Calculated properties

r²SCAN on r²SCAN+rVV10 geometries predicts that a Co atom (in C11H10Co2O5; bonded to 4 C, and to 3 Cu of the surface) of the adsorbed product of the step CCTBA → CO* + C11H10Co2O5* (CCTBA dissociates at its Co-C bond) on bare (111)-oriented copper surface (coverage 1.14 per nm²) (remark: the product may have lower forms) has a Bader atomic charge q(Co) in the electronic ground state of 0.44 e, a q_Bader(Co) with the core hole (hole charge included) of 0.32 e and a number of electrons gained by the adsorbate on core-hole formation from Bader analysis, which overestimates the charge transfer of 0.89. r²SCAN on r²SCAN+rVV10 geometries predicts that a Co atom (bonded to 4 C and Co, and to N and Si of the surface) of intact adsorbed dicobalt hexacarbonyl tert-butylacetylene on bare (0001) β-Si3N4 (coverage 0.67 per nm²) (remark: the surface is metastable, as it has a lower form; partly dissociated, with a bond stretched by over 18%; at best metastable, as a reacted form is lower; a bond of the surface opens) has a Bader atomic charge q(Co) in the electronic ground state of 0.39 e, a q_Bader(Co) with the core hole (hole charge included) of 0.26 e and a number of electrons gained by the adsorbate on core-hole formation from Bader analysis, which overestimates the charge transfer of 0.46.